Relaxed structures from a DFT study of the aqueous cleavage of the Si-O bond of Si(OH)2-O in the ring Si(OH)2O(SiH2O)3 (a cluster model of SiO2) by H3PO4 with H3O⁺; 3 further explicit waters, its parts already together

They can include metastable forms and fragments. Learned potentials proposed many of the starting structures.

The reactants' complex (20 H, 14 O, 1 P and 4 Si atoms, charge +1, singlet), relaxed in B3LYP-D4 in a continuum of water:
39
pbc="F F F"
O 1.639 0.018 0.717
Si 2.034 0.085 -0.866
O 3.3 -0.908 -1.094
O 0.776 -0.41 -1.793
Si -0.409 0.173 -2.794
O -0.862 1.66 -2.32
Si -0.852 3.23 -1.88
O 0.608 3.629 -1.255
Si 2.177 3.24 -1.01
O 2.373 1.624 -1.221
O -2.584 2.266 1.971
P -1.662 1.023 1.673
O -0.221 1.632 1.584
O -2.037 0.243 0.459
O -1.818 0.238 3.014
O -2.061 -2.29 0.449
O 1.25 -2.418 1.7
O 0.106 -3.018 -0.763
O -1.157 -2.286 2.894
H 1.532 -0.878 1.15
H 3.57 -1.153 -1.992
H 0.135 0.241 -4.165
H -1.551 -0.751 -2.691
H -1.875 3.436 -0.836
H -1.107 4.066 -3.07
H 2.537 3.606 0.373
H 3.02 3.923 -2.009
H -2.599 2.952 1.279
H 0.5 0.999 1.268
H 0.112 -3.798 -1.34
H -1.257 -2.617 -0.086
H -2.075 -1.26 0.38
H -1.828 -2.453 1.418
H 2.035 -2.891 2.018
H 0.975 -2.864 0.868
H 0.385 -2.261 -1.317
H -1.552 -0.739 3.005
H -0.202 -2.404 2.651
H -1.353 -2.886 3.631

The products' complex (20 H, 14 O, 1 P and 4 Si atoms, charge +1, singlet), relaxed in B3LYP-D4 in a continuum of water:
39
pbc="F F F"
O -3.105 0.798 0.282
Si -1.783 -0.151 0.173
O -1.541 -0.764 -1.312
O -1.808 -1.391 1.198
Si -1.528 -1.897 2.743
O 0.041 -1.621 3.107
Si 1.557 -1.421 2.508
O 1.604 -1.949 0.957
Si 1.217 -3.109 -0.136
O 0.63 -2.415 -1.512
O -0.398 3.21 1.431
P 0.153 2.231 0.364
O -0.372 2.755 -1.012
O 1.631 2.114 0.479
O -0.526 0.825 0.597
O 3.201 0.614 -0.755
O -0.346 1.014 -2.931
O -2.942 3.274 1.561
O 1.966 -0.405 -2.717
H -3.979 0.466 0.023
H -1.242 -0.137 -2.026
H -2.368 -1.125 3.677
H -1.815 -3.341 2.781
H 2.478 -2.224 3.337
H 1.908 0.008 2.522
H 0.199 -3.999 0.463
H 2.438 -3.827 -0.544
H -3.323 3.983 1.019
H -0.303 2.133 -1.813
H 3.951 1.153 -1.062
H -0.232 -1.933 -1.47
H 2.528 1.242 -0.253
H 2.729 0.207 -1.587
H -0.627 1.285 -3.818
H 0.535 0.569 -3.022
H -1.428 3.29 1.49
H -3.166 2.438 1.095
H 1.548 -1.234 -2.364
H 2.519 -0.666 -3.471

An intermediate (20 H, 14 O, 1 P and 4 Si atoms, charge +1, singlet), relaxed in B3LYP-D4 in a continuum of water:
39
pbc="F F F"
O 1.863 1.488 0.385
Si 0.208 1.197 0.372
O -0.742 1.03 1.754
O -0.473 0.688 -1.073
Si 0.15 0.328 -2.552
O 0.862 1.657 -3.191
Si 0.873 3.296 -3.278
O -0.268 3.919 -2.288
Si -0.999 3.833 -0.813
O -0.183 2.856 0.191
O 1.856 -1.657 2.67
P 1.81 -1.44 1.124
O 3.158 -0.723 0.785
O 0.642 -0.589 0.688
O 1.778 -2.818 0.442
O -1.979 -1.157 2.208
O -0.117 -3.389 -1.061
O -2.1 -1.623 -0.348
O -0.375 -2.809 3.497
H 2.115 2.417 0.275
H -1.239 1.83 1.986
H 1.185 -0.717 -2.442
H -0.981 -0.099 -3.397
H 0.557 3.704 -4.661
H 2.212 3.764 -2.863
H -2.38 3.347 -1.035
H -1.007 5.195 -0.241
H 1.052 -2.13 3.048
H 2.954 0.243 0.591
H -2.975 -1.701 -0.761
H -2.104 -1.465 1.247
H -1.461 -0.272 2.118
H -1.389 -1.82 2.689
H -0.875 -2.788 -0.854
H 0.097 -3.231 -1.994
H -1.727 -0.772 -0.662
H 0.979 -3.037 -0.228
H -0.443 -3.737 3.213
H -0.534 -2.817 4.456

An intermediate (20 H, 14 O, 1 P and 4 Si atoms, charge +1, singlet), relaxed in B3LYP-D4 in a continuum of water:
39
pbc="F F F"
O -2.256 -0.306 -0.121
Si -0.864 0.569 -0.148
O -0.756 2.093 -0.812
O 0.566 -0.177 0.174
Si 1.17 -1.695 0.222
O -0.097 -2.74 0.444
Si -1.237 -3.517 -0.468
O -1.42 -2.737 -1.895
Si -1.633 -1.345 -2.723
O -0.733 -0.128 -1.999
O 0.965 2.397 2.458
P -0.213 1.51 2.708
O 0.228 0.174 3.369
O -1.211 2.129 3.777
O -1.074 1.23 1.457
O 1.449 0.579 -3.05
O 3.101 1.73 -1.11
O -1.25 -1.891 2.991
O 1.41 3.26 0.133
H -2.734 -0.316 0.721
H -0.8 2.151 -1.779
H 1.844 -2.014 -1.052
H 2.067 -1.815 1.381
H -2.494 -3.514 0.3
H -0.768 -4.883 -0.766
H -1.052 -1.511 -4.068
H -3.051 -0.962 -2.761
H -1.176 -2.546 3.703
H -0.383 -0.64 3.261
H -1.556 3.012 3.554
H 2.046 0.991 -2.381
H 1.316 1.257 -3.732
H 0.556 2.971 -0.314
H 3.872 2.185 -1.488
H 2.138 2.698 -0.304
H 3.471 1.039 -0.534
H -0.899 -2.334 2.194
H 1.298 2.941 1.118
H 0.161 0.157 -2.458

An intermediate (20 H, 14 O, 1 P and 4 Si atoms, charge +1, singlet), relaxed in B3LYP-D4 in a continuum of water:
39
pbc="F F F"
O -0.736 -0.444 1.488
Si -0.217 0.777 0.528
O -0.071 2.344 0.983
O -0.094 0.492 -1.092
Si -0.725 -0.512 -2.211
O -1.109 -1.946 -1.467
Si -2.354 -2.54 -0.55
O -3.269 -1.296 -0.008
Si -3.38 0.124 0.791
O -2.117 1.134 0.327
O 3.828 -0.5 1.221
P 2.837 0.112 0.163
O 2.792 -0.92 -0.976
O 3.439 1.392 -0.465
O 1.522 0.395 0.853
O 0.943 -2.449 2.144
O 1.392 -2.999 -0.581
O -2.614 3.064 -1.27
O 2.485 3.511 0.623
H 1.705 -3.831 -0.971
H 0.834 2.718 0.989
H -1.952 0.071 -2.79
H 0.297 -0.798 -3.229
H -1.764 -3.298 0.566
H -3.213 -3.381 -1.402
H -4.596 0.813 0.322
H -3.377 -0.07 2.246
H 3.926 -0.006 2.056
H 2.271 -1.8 -0.822
H 3.112 2.275 -0.059
H 1.776 -2.115 2.511
H 1.175 -2.757 1.242
H -0.08 -1.134 1.772
H 0.512 -2.819 -0.975
H -2.34 1.921 -0.295
H -3.325 3.65 -0.965
H -2.918 2.722 -2.127
H 2.403 4.282 0.038
H 3 3.819 1.388

An intermediate (20 H, 14 O, 1 P and 4 Si atoms, charge +1, singlet), relaxed in B3LYP-D4 in a continuum of water:
39
pbc="F F F"
O -1.437 -1.74 -0.025
Si -0.303 -0.76 0.689
O -0.234 -2.122 2.136
O 1.277 -1.05 0.393
Si 2.826 -0.678 0.752
O 2.897 0.734 1.573
Si 2.47 2.288 1.843
O 0.842 2.453 1.838
Si -0.647 1.876 2.193
O -0.705 0.263 1.904
O 0.756 -0.276 -2.653
P 0.209 0.946 -1.824
O 1.529 1.611 -1.254
O -0.644 1.866 -2.623
O -0.513 0.443 -0.562
O 1.097 -1.075 4.127
O -3.258 1.277 -2.32
O -1.086 -1.548 -4.1
O -2.828 -1.202 -2.149
H -1.722 -2.538 0.445
H 0.196 -2.962 1.901
H 3.589 -0.578 -0.507
H 3.385 -1.726 1.629
H 2.983 2.652 3.18
H 3.028 3.165 0.797
H -0.921 2.059 3.632
H -1.625 2.598 1.358
H 0.087 -0.745 -3.231
H 2.112 2.021 -1.916
H -2.329 1.614 -2.424
H 0.258 -1.77 2.946
H 1.515 -1.704 4.736
H 0.529 -0.523 4.689
H -3.046 -0.177 -2.175
H -3.591 1.671 -1.498
H -0.867 -2.467 -4.329
H -1.32 -1.116 -4.938
H -2.212 -1.382 -2.925
H -2.298 -1.397 -1.307

An intermediate (20 H, 14 O, 1 P and 4 Si atoms, charge +1, singlet), relaxed in B3LYP-D4 in a continuum of water:
39
pbc="F F F"
O -1.984 -0.924 1.616
Si -0.587 -0.658 0.387
O -0.855 -2.195 -0.199
O -1.441 0.61 -0.203
Si -1.101 2.104 -0.78
O 0.065 2.781 0.177
Si 1.702 2.887 0.37
O 2.251 1.551 1.129
Si 2.017 0.081 1.812
O 0.459 -0.405 1.625
O 0.449 -0.741 -3.325
P 1.434 -0.705 -2.14
O 2.378 0.476 -2.542
O 2.305 -1.976 -2.042
O 0.748 -0.418 -0.818
O -1.569 -2.206 -2.948
O -1.239 3.085 2.775
O -3.078 1.113 2.616
O 1.37 -3.794 -0.589
H -1.796 -1.516 2.364
H -0.571 2.854 3.439
H -0.605 2.032 -2.167
H -2.319 2.92 -0.655
H 2.345 2.996 -0.952
H 1.959 4.062 1.222
H 2.253 0.19 3.264
H 2.944 -0.879 1.183
H -0.392 -1.356 -3.228
H 3.167 0.606 -1.987
H 0.497 -3.385 -0.387
H -1.493 -3.071 -3.383
H -1.578 -2.683 0.227
H -1.452 -2.381 -1.989
H -3.794 1.445 2.052
H -0.757 3.082 1.926
H -2.419 1.857 2.678
H -2.436 -0.068 2.011
H 1.174 -4.604 -1.088
H 1.948 -2.77 -1.451
